DFT results

Task: estimate the DFT (r2SCAN) result for the (111) surface of PtSi2 (Fm-3m).
Answer: surface energy 0.8 J/m2

Task: estimate the DFT (r2SCAN) result for the (51-1) surface of W15CoB16 (C2) (no spin).
Answer: surface energy 2.4 J/m2

Q: What does r²SCAN+rVV10 give for the ThSi2-type yttrium disilicide(105) surface?
A: The surface energy is 0.7 J/m2.

Q: What does DFT (r2SCAN) give for the monoclinic Sn3Zn3Cu6Se4S8(001) surface (Cm)?
A: The surface energy is 0.4 J/m2.

Q: What does DFT (r2SCAN) give for the orthorhombic dicobalt germanide(013) surface (Pnma)?
A: The surface energy is 1.4 J/m2.

Q: What does DFT (r2SCAN) give for the monoclinic ScBiO4(110) surface (P2/c)?
A: The surface energy is 1.0 J/m2.

Q: What does DFT (r2SCAN) give for the orthorhombic Cd2HgCa(041) surface (Cmcm)?
A: The surface energy is 0.6 J/m2.

Task: estimate the DFT (r2SCAN) result for the (11-3) surface of Sr2FeTaO6 (P21/c).
Answer: surface energy 1.3 J/m2

Task: estimate the DFT (r2SCAN) result for the (10-12) surface of Ti2PdN (P63/mmc).
Answer: surface energy 2.0 J/m2

Q: What does DFT (r2SCAN) give for the cubic Ru3Ge7(110) surface (Im-3m)?
A: The surface energy is 1.3 J/m2.

Task: estimate the DFT (r2SCAN) result for the orthorhombic Ni2Co2MgY(121) surface (Imm2).
Answer: surface energy 1.7 J/m2

Q: What does RPBE give for the (311) surface of Pd3Se4 (Fd-3m)?
A: The surface energy is 0.4 J/m2.

Task: estimate the DFT (r2SCAN) result for the trigonal GeSiTe3(0001) surface (P-31m).
Answer: surface energy 0.1 J/m2

Q: What does DFT (r2SCAN) give for the tetragonal Al32Sb16P15N(110) surface (I-4)?
A: The surface energy is 0.8 J/m2.

Task: estimate the DFT (r2SCAN) result for the (110) surface of Ga35RuN36 (Cm).
Answer: surface energy 1.7 J/m2

Q: What does RPBE give for the tetragonal BiSnIn2(001) surface (P4mm)?
A: The surface energy is 0.2 J/m2.

Q: What does DFT (r2SCAN) give for the orthorhombic Fe3Mn13(001) surface (Amm2)?
A: The surface energy is 1.9 J/m2.

Q: What does DFT (r2SCAN) give for the tetragonal PbCd7Be8Ge16P32(103) surface (I-4)?
A: The surface energy is 0.7 J/m2.

Task: estimate the DFT (r2SCAN) result for the tetragonal Al4Ru(103) surface (P-421c).
Answer: surface energy 1.5 J/m2

Task: estimate the DFT (r2SCAN) result for the orthorhombic RhYO3(121) surface (Pnma).
Answer: surface energy 1.8 J/m2

Q: What does DFT (PBEsol) give for the orthorhombic Sn3KTe4(201) surface (Cmmm)?
A: The surface energy is 0.2 J/m2.

Task: estimate the DFT (r2SCAN) result for the triclinic diarsenic pentaselenide(101) surface (P-1).
Answer: surface energy 0.2 J/m2

Task: estimate the r²SCAN+rVV10 result for the tetragonal BeHgSe2(100) surface (P-4m2).
Answer: surface energy 0.4 J/m2

Q: What does r²SCAN+rVV10 give for the tetragonal Sn3Te(100) surface (P4/mmm)?
A: The surface energy is 0.6 J/m2.